When NiAg2Cu3Sn6 (P3m1) is calculated with PET-OMat-S (machine-learned potential), the mean atomic volume is 21 Å3/atom.

When In2AlP3 (I4/mmm) is calculated with MACE-MPA-0 (machine-learned potential), the mean atomic volume is 19 Å3/atom.

We ran DFT-PBEsol on CaGe2P2 (R-3m) and found that its calculated E_gap is 0.0 eV.

We ran DFT-r2SCAN on MnNiZn6 (I4/mmm) (at 6 GPa) and found that its relative volume variation is -4.556 %.

When TaMoN2 (Pmma) is calculated with DFT-HSE06, the Debye temperature from elastic constants is 619.8 K.

We ran BEEF-vdW on Mg4TaNbO9 (P3c1) (remark: doubtful: it includes the strain energy of another functional's geometry) and found that its formation energy per atom is -2.9 eV per atom.

We ran HLE17 on 2H-ScCuO2 (P63/mmc) (under +3.6% shear between [1-100] and [11-20]) and found that its calculated E_gap is 2.9 eV. As measured, unstrained ScCuO2 (phase not stated) has an optical gap of 3.3 eV.

When W3Pt (Pm-3n) is calculated with WC, the electronic density of states near the Fermi level (within about 0.2 eV) is 0.924 states/eV per atom.

When ordered InTe0.5Se0.5 (Fmmm) (under biaxial strain of -2.25% in the (010) plane, other dimensions fixed) is calculated with DFT-HSE06, the E_strain is 6.653 meV per atom and the mean in-plane stress σ_∥ (positive = tensile) is -1.588 GPa.

When Fe2Ni (P-3m1) is calculated with HSE12, the electronic density of states near the Fermi level (within about 0.2 eV) is 0.217 states/eV per atom, the DOS spin polarization near E_F is -4.13 % and the maximum site-projected spin moment is 3.586 Bohr magnetons.

When Cd3ZnSSe3 (P3m1) is calculated with OFR2, the calculated E_g^dir is 0.718 eV.

We ran DFT-PBEsol on Na6O2ClBr (Cmmm) and found that its Debye temperature from elastic constants is 374.4 K.

When palladium(II) metaarsenate (P-31m) (under biaxial strain of +1% in the (10-10) plane, other dimensions fixed) is calculated with optB88-vdW, the calculated E_gap is 0.0 eV.

When WMoO5 (Amm2) (pressure: 2 GPa) is calculated with DFT-PBEsol, the electronic density of states near the Fermi level (within about 0.2 eV) is 0.323 states/eV per atom.

We ran r²SCAN+rVV10 on MgZrRhIn (F-43m) and found that its mean atomic volume is 18 Å3/atom.

We ran GAM on FePSe (P21/c) and found that its calculated E_gap is 0.3 eV.

We ran PBEsol+D3(BJ) on Ba2SrS3 (P-3m1) and found that its Debye temperature from elastic constants is 287.2 K.

We ran PET-OMat-S (machine-learned potential) on Au2CuIn2 (C2/m) (remark: doubtful: it relaxed to a cell whose proportions differ from the given one's by over 8%) and found that its mean atomic volume is 19 Å3/atom.

When Ga4Al3P4As3 (Imm2) is calculated with DFT-r2SCAN, the mean atomic volume is 21 Å3/atom.

We ran DFT-PBEsol on C4H12Cl2CoN20 (P4nc) (at 16 GPa) and found that its maximum site-projected spin moment is 0.777 Bohr magnetons.

When FeRh4ZnPb2 (P4/mmm) is calculated with MACE-MPA-0 (machine-learned potential) (remark: without LO-TO splitting), the ω_max(Γ) is 177 cm^-1.

When BaFeRhO6 (P312) is calculated with DFT-PBEsol (remark: doubtful), the net spin moment is 0.1 μB per atom.

When Li7VO6 (R3) is calculated with mBJ, the harmonic average of the effective mass of holes over crystal directions is 1.423 mₑ.

When CO2-III (Cmce) is calculated with DD-r²SCANH, the calculated E_g^dir is 12.48 eV.

We ran DFT-r2SCAN on In3Al4P4As3 (R3m) (pressure: 3 GPa) and found that its m_e* is 0.35 mₑ.

We ran DFT-PBEsol on CrCoPt6 (P4mm) (-2% biaxial strain in the (001) plane) and found that its calculated E_gap is 0.0 eV.

When MnCo4MgAl2 (Pmmm) is calculated with DFT-HSE06 (remark: doubtful: the cell isn't fully relaxed), the electronic density of states near the Fermi level (within about 0.2 eV) is 0.336 states/eV per atom, the DOS spin polarization near E_F is -25.15 % and the maximum site-projected spin moment is 3.869 Bohr magnetons.

We ran DFT-r2SCAN on Ba4HgPb2 (R-3m) (constrained to the Sr4HgPb2 lattice) and found that its C33 is 60.66 GPa, its C44 is 13.41 GPa, its VRH Poisson's ratio is 0.336, its isotropic aggregate V_P is 2.842 km s⁻¹, its shear sound speed (polycrystalline) is 1.414 km s⁻¹ and its Debye temperature from elastic constants is 140.8 K.

When Ag3PSe4 (Pmn21) ((001) plane strained biaxially by -3%) is calculated with DFT-HSE06 (remark: doubtful: this method may have relaxed the cell to another structure than the given one), the calculated E_g^dir is 1.348 eV, the E_strain is 9.091 meV per atom and the mean in-plane stress σ_∥ (positive = tensile) is -1.843 GPa.

When C10HgMn2O10 (P-1) ((010) plane strained biaxially by +4.5%) is calculated with DFT-HSE06, the calculated E_g^dir is 3.684 eV.

We ran DFT-HSE06 on C5Cl3MnO5Sn (P21/c) ((001) plane strained biaxially by +2%) and found that its m_e* is 1.78 mₑ.

When Ag2CuAu9 (C2/m) ((100) plane strained biaxially by -0.75%) is calculated with SevenNet-0 (machine-learned potential), the E_strain is 0.384 meV per atom and the mean in-plane stress σ_∥ (positive = tensile) is -0.449 GPa.